lone titanium atom on a free-standing one-layer 1T-TiS2 membrane with one missing S atom in the top face
functional: HSE06+rVV10 on r2SCAN+rVV10 geometries
remark: the same calculation in r2SCAN+rVV10 missed its lab check
E_TS − E_free atom for penetration through the sheet: -3.46 eV
energy relative to an adatom on the pristine sheet at the transition state for passing through: 1.38 eV

one Ir atom on suspended monolayer 1H-MoS2 where the two S atoms of one column are both exchanged for O
functional: rev-vdW-DF2 on r2SCAN+rVV10 geometries
remark: the same calculation in r2SCAN+rVV10 missed its lab check
E_TS − E_free atom for penetration through the sheet: 0.16 eV
energy relative to an adatom on the pristine sheet at the transition state for passing through: 3.62 eV

single Cr atom on freestanding monolayer 1H-MoS2 with an O_S substitutional defect in the upper face
functional: rev-vdW-DF2 on r2SCAN+rVV10 geometries
remark: the same calculation in r2SCAN+rVV10 missed its lab check; the path crosses beside the opening
E_TS − E_free atom for penetration through the sheet: 0.84 eV
energy relative to an adatom on the pristine sheet at the transition state for passing through: 2.22 eV

one Ag atom on free-standing graphene with a Stone-Wales defect
functional: rev-vdW-DF2 on r2SCAN+rVV10 geometries
remark: the same calculation in r2SCAN+rVV10 missed its lab check; the atom heals the defect
E_TS − E_free atom for penetration through the sheet: 5.24 eV
energy relative to an adatom on the pristine sheet at the transition state for passing through: 5.41 eV

one O atom on free-standing monolayer 1H-MoS2 with O in place of one S of the upper face
functional: HSE06-D3(BJ) on r2SCAN+rVV10 geometries
remark: r2SCAN+rVV10 missed the one such barrier measured; bonds of the sheet break open; changing places with one of the sheet's atoms may be far easier; partly strain, at r2SCAN+rVV10's lattice constant
TS energy for crossing the sheet (free-atom reference): 0.77 eV
energy relative to ½ O2 (at the transition state for passing through): 3.45 eV
energy relative to an adatom on the pristine sheet (at the transition state for passing through): 3.98 eV

single K atom on free-standing ML 1H-TaS2 with one empty S column
functional: RPBE on rev-vdW-DF2 geometries
remark: the same calculation in r2SCAN+rVV10 missed its lab check
E_TS − E_free atom for penetration through the sheet: 1.81 eV
energy relative to an adatom on the pristine sheet at the transition state for passing through: 4.80 eV

Sr single atom on pristine 1T-phase ZrS2 monolayer, free-standing
functional: rev-vdW-DF2 on r2SCAN+rVV10 geometries
remark: the same calculation in r2SCAN+rVV10 missed its lab check; may not be converged
E_TS − E_free atom for penetration through the sheet: 1.28 eV

one titanium atom on a suspended hexagonal BN single layer with one nitrogen monovacancy
functional: HSE06+rVV10 on r2SCAN+rVV10 geometries
remark: the same calculation in r2SCAN+rVV10 missed its lab check
E_TS − E_free atom for penetration through the sheet: -0.76 eV
energy relative to an adatom on the pristine sheet at the transition state for passing through: -0.07 eV

lone Mo atom on free-standing graphene with a V3 trivacancy
functional: rev-vdW-DF2 on r2SCAN+rVV10 geometries
remark: the same calculation in r2SCAN+rVV10 missed its lab check; may not be converged
E_TS − E_free atom for penetration through the sheet: -7.80 eV
energy relative to an adatom on the pristine sheet at the transition state for passing through: -7.45 eV

single Ca atom on free-standing ML 1H-TaS2 with one empty S column
functional: rev-vdW-DF2
remark: the same calculation in r2SCAN+rVV10 missed its lab check
E_TS − E_free atom for penetration through the sheet: -1.24 eV
energy change on moving one Ca atom from the bulk to the transition state for crossing the sheet: 0.63 eV
energy relative to an adatom on the pristine sheet at the transition state for passing through: 3.57 eV

one Ta atom on free-standing monolayer 1T-PtSe2 with one Se vacancy in the upper face
functional: HSE06+rVV10 on r2SCAN+rVV10 geometries
remark: the same calculation in r2SCAN+rVV10 missed its lab check; may not be converged
E_TS − E_free atom for penetration through the sheet: -3.96 eV

one Ti atom on free-standing graphene with a single C vacancy under 4% biaxial tensile strain
functional: rev-vdW-DF2 on r2SCAN+rVV10 geometries
remark: the same calculation in r2SCAN+rVV10 missed its lab check; the saddle is unconfirmed
E_TS − E_free atom for penetration through the sheet: -6.31 eV
energy relative to an adatom on the pristine sheet at the transition state for passing through: -4.13 eV

one Hf atom on a substrate-free 1H-MoSe2 single layer with an isolated Se vacancy in the upper atomic plane of Se
functional: RPBE on r2SCAN+rVV10 geometries
remark: the same calculation in r2SCAN+rVV10 missed its lab check; the highest hop lies on one face, not in the crossing
E_TS − E_free atom for penetration through the sheet: -1.70 eV
energy relative to an adatom on the pristine sheet at the transition state for passing through: -0.22 eV

one Ru atom on free-standing monolayer 1T-PtSe2 with one Pt vacancy
functional: RPBE on r2SCAN+rVV10 geometries
remark: the same calculation in r2SCAN+rVV10 missed its lab check
E_TS − E_free atom for penetration through the sheet: -2.05 eV
energy relative to an adatom on the pristine sheet at the transition state for passing through: 0.54 eV

one Fe atom on suspended monolayer 1H-MoS2 where the two S atoms of one column are both exchanged for O
functional: rev-vdW-DF2 on r2SCAN+rVV10 geometries
remark: the same calculation in r2SCAN+rVV10 missed its lab check
E_TS − E_free atom for penetration through the sheet: 0.84 eV
energy relative to an adatom on the pristine sheet at the transition state for passing through: 3.13 eV

individual Rh atom on free-standing graphene with a pore-6 defect (six atoms of one ring removed), its 6 edge atoms each decorated with a single F
functional: HSE06+rVV10 on r2SCAN+rVV10 geometries
remark: the same calculation in r2SCAN+rVV10 missed its lab check
E_TS − E_free atom for penetration through the sheet: 0.21 eV
energy relative to an adatom on the pristine sheet at the transition state for passing through: 1.48 eV

single Bi atom on freestanding monolayer 1H-TaS2 with an O_S substitutional defect in the upper face
functional: RPBE on rev-vdW-DF2 geometries
remark: the same calculation in r2SCAN+rVV10 missed its lab check
E_TS − E_free atom for penetration through the sheet: 3.42 eV
energy relative to an adatom on the pristine sheet at the transition state for passing through: 4.86 eV

Ta/GaS monolayer with one upper-face S monovacancy (one Ta atom, no substrate)
functional: RPBE on r2SCAN+rVV10 geometries
remark: the same calculation in r2SCAN+rVV10 missed its lab check; the top is a crossing of two electronic states
E_TS − E_free atom for penetration through the sheet: -1.64 eV
energy relative to an adatom on the pristine sheet at the transition state for passing through: 0.73 eV

Na single atom on pristine 1T-phase ZrS2 monolayer, free-standing
functional: r2SCAN+rVV10
remark: this method missed its lab check; may not be converged
E_TS − E_free atom for penetration through the sheet: 2.18 eV
energy change on moving one Na atom from the bulk to the transition state for crossing the sheet: 3.31 eV

lone hafnium atom on a free-standing one-layer 1T-HfS2 membrane with one missing S atom in the top face
functional: r2SCAN+rVV10
remark: this method missed its lab check
E_TS − E_free atom for penetration through the sheet: -2.72 eV
energy change on moving one Hf atom from the bulk to the transition state for crossing the sheet: 3.96 eV
energy relative to an adatom on the pristine sheet at the transition state for passing through: 2.05 eV

one S atom on free-standing monolayer h-BN with a divacancy
functional: RPBE-D3(0) on r2SCAN+rVV10 geometries
remark: r2SCAN+rVV10 missed the one such barrier measured; bonds of the sheet break open; the top is no saddle, but the path's highest minimum; partly strain, at r2SCAN+rVV10's lattice constant
TS energy for crossing the sheet (free-atom reference): -5.89 eV
energy relative to an adatom on the pristine sheet (at the transition state for passing through): -5.17 eV

lone Cd atom on free-standing graphene with a 4-vacancy cluster comprising one C site and its three adjacent sites
functional: r2SCAN+rVV10
remark: this method missed its lab check; the saddle is unconfirmed
E_TS − E_free atom for penetration through the sheet: 1.02 eV
energy change on moving one Cd atom from the bulk to the transition state for crossing the sheet: 2.34 eV
energy relative to an adatom on the pristine sheet at the transition state for passing through: 1.19 eV

one W atom on a substrate-free 1H-MoSe2 single layer with an isolated Se vacancy in the upper atomic plane of Se
functional: r2SCAN+rVV10
remark: this method missed its lab check
E_TS − E_free atom for penetration through the sheet: -1.21 eV
energy change on moving one W atom from the bulk to the transition state for crossing the sheet: 7.15 eV
energy relative to an adatom on the pristine sheet at the transition state for passing through: 0.37 eV

one In atom on free-standing pristine monolayer 1T-HfS2
functional: HSE06+rVV10 on r2SCAN+rVV10 geometries
remark: the same calculation in r2SCAN+rVV10 missed its lab check; may not be converged
E_TS − E_free atom for penetration through the sheet: 3.55 eV

single Hf atom on freestanding h-BN monolayer with a 21.8° tilt grain boundary of pentagon-heptagon (5-7) pairs containing B-B bonds
functional: r2SCAN+rVV10
remark: this method missed its lab check; an electronic state is unsure
E_TS − E_free atom for penetration through the sheet: 0.84 eV
energy change on moving one Hf atom from the bulk to the transition state for crossing the sheet: 7.53 eV
energy relative to an adatom on the pristine sheet at the transition state for passing through: 1.71 eV

lone gallium atom on a free-standing one-layer 1T-ZrS2 membrane with one missing S atom in the top face
functional: rev-vdW-DF2 on r2SCAN+rVV10 geometries
remark: the same calculation in r2SCAN+rVV10 missed its lab check
E_TS − E_free atom for penetration through the sheet: 0.00 eV
energy relative to an adatom on the pristine sheet at the transition state for passing through: 2.52 eV

lone molybdenum atom on a free-standing one-layer 1T-ZrS2 membrane with one missing S atom in the top face
functional: r2SCAN+rVV10
remark: this method missed its lab check; the top is a crossing of two electronic states
E_TS − E_free atom for penetration through the sheet: -1.31 eV
energy change on moving one Mo atom from the bulk to the transition state for crossing the sheet: 4.68 eV
energy relative to an adatom on the pristine sheet at the transition state for passing through: 2.26 eV

one Rh atom on suspended monolayer 1H-MoS2 where the two S atoms of one column are both exchanged for O
functional: HSE06+rVV10 on r2SCAN+rVV10 geometries
remark: the same calculation in r2SCAN+rVV10 missed its lab check
E_TS − E_free atom for penetration through the sheet: 0.87 eV
energy relative to an adatom on the pristine sheet at the transition state for passing through: 3.51 eV

lone hafnium atom on a free-standing one-layer 1T-SnS2 membrane with one missing S atom in the top face
functional: HSE06+rVV10 on r2SCAN+rVV10 geometries
remark: the same calculation in r2SCAN+rVV10 missed its lab check; may not be converged; the highest hop lies on one face, not in the crossing
E_TS − E_free atom for penetration through the sheet: -6.01 eV
energy relative to an adatom on the pristine sheet at the transition state for passing through: 0.34 eV

single Si atom on freestanding graphene with one C monovacancy
functional: r2SCAN+rVV10
remark: r2SCAN+rVV10 missed the one such barrier measured
TS energy for crossing the sheet (free-atom reference): -7.95 eV

lone rhenium atom on a free-standing one-layer 1T-PtSe2 membrane with one missing Se atom in the top face
functional: RPBE on r2SCAN+rVV10 geometries
remark: the same calculation in r2SCAN+rVV10 missed its lab check; a second code binds it more weakly
E_TS − E_free atom for penetration through the sheet: -2.62 eV

Li single atom on pristine 1T-phase HfSe2 monolayer, free-standing
functional: rev-vdW-DF2 on r2SCAN+rVV10 geometries
remark: the same calculation in r2SCAN+rVV10 missed its lab check; may not be converged
E_TS − E_free atom for penetration through the sheet: 0.31 eV